Computed values

Formula  Symmetry  System  Method  Result
In3AlB8  P6/mmm  -  SG4  electronic density of states near the Fermi level (within about 0.4 eV) 0.267 states/eV per atom
neptunium iron silicide (NpFe2Si2)  I4/mmm  +4.5% biaxial strain in the (001) plane, other dimensions held  MACE-MPA-0 (machine-learned potential)  total energy per atom referenced to zero strain 55.67 meV/atom; mean in-plane normal stress in the tension-positive convention 12.04 GPa